Computed values

According to r2SCAN+rVV10, Ge$_3$Te$_4$ [R-3m, rhombohedral] has an energy barrier for interlayer sliding of 1.68 meV/Å^2 and a barrier height for layer gliding (at the higher-barrier gap where there are two) of 1.68 meV/Å^2.

According to r2SCAN meta-GGA, PaCsO$_3$ [Pm-3m, cubic] has a bulk modulus of 142 GPa.

According to HSE06 hybrid DFT, Nb$_2$NdO$_6$F [Imma, orthorhombic] (remark: 4f levels left out) has a computed minimum vertical gap between the valence and conduction bands of 4.21 eV and a computed electronic band gap E$_g$ with SOC included of 3.97 eV.

At the DD-r2SCANH with spin-orbit coupling level, inverse spinel SnZn$_2$O$_4$ [Imma, orthorhombic] shows a computed E$_g$ of 3.9 eV.

At the r2SCAN meta-GGA level, Ni4GeB [P21/m] shows a net magnetization of 0.0 μB/atom.

At the r2SCAN+rVV10 level, KAlSb4 [Pnma] shows a D$_{calc}$ of 4.66 g/cm^3, an E$_{hull}$ (compound itself excluded from the hull) of -20 meV/atom and an atomization energy per atom of 2.95 eV/atom.

At the r2SCAN+rVV10 level, Mg2Si2As3P [C2] shows a volume per atom of 23 A^3/atom.

According to r2SCAN meta-GGA, a (11-20) slab of AlCdAsS [R3m, rhombohedral] has a valence band maximum below the vacuum level of 5.8 eV.

According to r2SCAN meta-GGA, a (102) slab of HfGeTe$_3$ [Pnma, orthorhombic] has a surface formation energy of 0.1 J/m^2.

At the HSE06 hybrid DFT level, Al$_2$CS [P-3m1, trigonal] shows a computed E$_g$ of 3.4 eV.

At the band alignment in G0W0 (on r2SCAN's bands) level, a (010) slab of TaZnO$_4$ [P-1, triclinic] shows an ionisation potential of the most stable crystal face from one-shot GW of 7.90 eV and an electron affinity χ of the lowest-energy surface from G_0W_0 of 3.01 eV.

At the r2SCAN+rVV10 level, Ag$_2$KTe$_2$ [P2$_1$/m, monoclinic] shows a formation energy of -0.5 eV/atom.

According to HSE06 hybrid DFT, Tm$_2$Ra$_3$O$_6$ [I4/mmm, tetragonal] (remark: 4f levels left out) has a computed minimum vertical gap between the valence and conduction bands of 3.71 eV and a computed electronic band gap E$_g$ with SOC included of 3.72 eV.

According to an optimally tuned hybrid (PBE-based), Mg$_2$GeO$_4$ [Pnma, orthorhombic] has a tuned short-range exact-exchange admixture of 32.3 % and a WF spread Ω for the orbital used to tune the hybrid of 0.91 Å².

According to r2SCAN meta-GGA, ScZnKS$_3$ [Cmcm, orthorhombic] has a lowest formation energy of an A$_B$ + B$_A$ antisite defect pair of 1.76 eV.

According to r2SCAN+rVV10, Au$_5$Ag$_3$ [Cmmm, orthorhombic] has an elongation of the Wulff shape of 1, a degree of flatness of the equilibrium particle shape of 1, a weighted surface energy of the Wulff shape of 1.293 J/m^2, a formation energy of a 5 nm nanoparticle of 0.109 eV/atom and a sphericity of the Wulff shape of 0.95.

According to r2SCAN meta-GGA, OsSbTe [P2$_1$/c, monoclinic] has a lowest formation energy of an A$_B$ + B$_A$ antisite defect pair of 0.05 eV.

According to the study of adsorption in HSE06 (starting from r2SCAN's structures), a (010) slab of double perovskite WNiCa$_2$O$_6$ has an adsorption energy E$_{ads}$ of H at the HSE06 level of -0.10 eV.

According to r2SCAN with spin-orbit coupling, MgHg3S4 [P-43m] has a coefficient of the k-linear term in the conduction-band-edge spin splitting calculated with r2SCAN of 0.00 eV Å, a Rashba-like share of the spin pattern at the bottom of the conduction band (r2SCAN meta-GGA) of 0.00 % and a ΔE$_{valley}$ (VBM, r2SCAN) of 0.000 meV.

At the r2SCAN meta-GGA level, Cd$_3$B$_2$O$_6$ [P-1, triclinic] shows an O vacancy formation energy E$_{vac}$ at the surface of 4.19 eV.

At the r2SCAN, against HSE06's band edges level, the point defect N$_\text{O}$ in BeZn$_3$O$_4$ [I-42m, tetragonal] shows a donor ionisation energy (E$_C$ − E$_D$) of 2.45 eV, an energy of the defect's acceptor level (E$_{VBM}$ = 0) of 2.02 eV and a distance of the deepest charge transition level from the closer band edge of 1.37 eV.

At the r2SCAN+rVV10 level, a (001) slab of Pb$_{24}$O$_{23}$Se [Amm2, orthorhombic] shows a surface formation energy of 0.2 J/m^2.

At the DFT-LDA level, a neutral Th vacancy in ThRhSn [P-62m] (Th-rich) shows a ΔE$_f$ of 3.2 eV.

At the r2SCAN+rVV10 level, K6BaBr8 [Fm-3m] shows a G-modulus of 8 GPa and an elastic modulus of 19 GPa.